Computed values

We ran r²SCAN on orthorhombic K$_3$BiPa$_2$O$_9$ [Cmmm] (remark: the crystal is unstable) and found that its energy to give off O2 is 1.02 eV per molecule. We ran r2SCAN+U on Ba8Pd8O23 [P-1] and found that its energy above competing phases is 31 meV/atom. When a neutral Ba-site vacancy in monoclinic Ba$_2$PdH$_4$ [P2$_1$/c] (Ba-rich conditions) is calculated with r2SCAN+rVV10, the defect formation energy is 3.5 eV. When SmZnAsO [R-3m] is calculated with HSEsol, the density is 7.18 g/cm³ and the energy above competing phases is 14 meV/atom. When hexagonal Li$_2$B$_3$C$_3$ [P6$_3$/mcm] is calculated with r²SCAN, the bulk modulus is 137 GPa. When stannite copper cadmium germanium sulfide is calculated with r²SCAN, the bulk modulus is 77 GPa. We ran r2SCAN+rVV10, against HSE06's band edges on C on the N site in orthorhombic N$_2$O (nitrous oxide) [Pnma] and found that its defect's deepest level, from the nearer band edge is 3.55 eV, its defect's donor level, below the conduction-band bottom is 7.63 eV, its defect's acceptor level, above the valence-band top is 4.12 eV, its defect's classical barrier to capture is 13.86 eV and its peak energy of the acceptor's emission is 3.85 eV. We ran r2SCANh on trigonal CsSnIO$_6$ [P312] and found that its computed least direct gap is 4.22 eV, its computed band gap with spin-orbit coupling is 4.08 eV, its density is 4.78 g/cm³ and its energy above competing phases is 47 meV/atom. When tetragonal LaAgAlTaO$_6$ [P4/nmm] is calculated with r²SCAN, the hole self-trapping energy is 1.27 eV and the depth of the self-trapped hole's level is 1.93 eV. When triclinic MgZnGa$_2$Al$_2$Te$_2$Se$_6$ [P1] is calculated with r2SCAN+rVV10, the volume is 26 Å³ per atom. When hexagonal Ga$_2$BAs$_3$O$_{12}$ [P6$_3$/m] is calculated with r²SCAN, the net moment is 0.0 μB per atom. We ran HSE06 on rhombohedral PrGaO$_3$ (praseodymium gallate) [R$\bar{3}$c] and found that its volume is 12 Å³ per atom. We ran r2SCAN+rVV10, against HSE06's band edges on the H interstitial in monoclinic CuHgBe$_2$GaTe$_5$ [P2$_1$] and found that its defect's deepest level, from the nearer band edge is 0.48 eV, its defect's donor level, below the conduction-band bottom is 1.08 eV, its defect's acceptor level, above the valence-band top is 0.48 eV and its formation energy of interstitial H⁺ at the valence-band top is 1.49 eV. We ran r2SCAN+U+rVV10 on triclinic V$_2$Si$_2$O$_8$(OH)$_2$·H$_2$O [P$\bar{1}$] and found that its shear modulus is 22 GPa and its Young's modulus is 53 GPa. We ran r²SCAN on tetragonal Mn$_3$FeCo$_4$Sb$_2$ [I4/mmm] (remark: the magnetic order is undecided) and found that its largest atomic moment is 3.79 μB, its magnetisation is 0.00 T, its size of the spin polarisation at Fermi level is 0.00 % and its lead of parallel spins over the best other order is -3 meV per magnetic atom. When orthorhombic Cu$_5$TeS$_2$ [Cmc2$_1$] is calculated with r²SCAN, the net moment is 0.0 μB per atom.